Within r2SCAN, Ba6Au5 (Immm) is found to have a bulk modulus B of 30 GPa.
AlGa₂GeSr (Imm2, orthorhombic) was studied in r2SCAN, where its interband contribution to ε_2 at 3 eV equals 18 and its interband contribution to ε_2 at 5 eV equals 5.9.
Within HSE06, Bi₃S₆Si (Cmc2₁, orthorhombic) is found to have a calculated electronic band gap E_g with SOC included of 0.00 eV.
Fe₁₅Pd (Pm3̄m, cubic) was studied in r2SCAN, where its bulk modulus B equals 180 GPa.
Within r2SCAN, ordered Ba₀.₅Ca₀.₅AgZn (P3̄m1, trigonal) is found to have an average net Bader charge per Ba atom of 1.24 e, an average net Bader charge per Ca atom of 1.36 e, an average net Bader charge per Ag atom of -0.93 e and an average net Bader charge per Zn atom of -0.37 e.
Ba6AgTe2I3 (C2/m) was studied in r2SCAN+rVV10, where its mean atomic volume equals 43 A^3/atom.
Within r2SCAN+rVV10, CdCl₄NaTl (P2₁/m, monoclinic) is found to have an average net Bader charge per Na atom of 0.89 e, an average net Bader charge per Tl atom of 0.78 e, an average net Bader charge per Cd atom of 1.13 e and an average net Bader charge per Cl atom of -0.70 e.
Within r2SCAN+rVV10 shifted to the HSE06 gap, C₃₂H₃₆Cl₂N₄O₄Ru (P1̄, triclinic) is found to have an index of refraction at 589 nm for light polarized 36° from the c-axis of 1.73, a n(589 nm) at 36° from the a axis of 2.09 and an index of refraction at 35° to the b-axis for a wavelength of 589 nm of 2.46.
Within r2SCAN+rVV10, Li₃Te₆U₂Y (C2/m, monoclinic) is found to have a shortest Li–Te bond length of 3.02 Å, a shortest Y–Te bond length of 3.08 Å and a shortest U–Te bond length of 3.15 Å.
Br₅CsTh (C2/c, monoclinic) was studied in r2SCAN+rVV10, where its calculated minimum vertical band gap in the presence of SOC equals 3.90 eV.
Within r2SCAN, Ba8SrB6N12 (Pm-3m) is found to have an energy above the convex hull of 0.0 meV/atom, a crystal binding energy relative to isolated atoms of 5.41 eV per atom and a density ρ of 4.65 g/cm3.
CsTl (Fddd, orthorhombic) was studied in r2SCAN, where its bulk modulus B equals 10 GPa.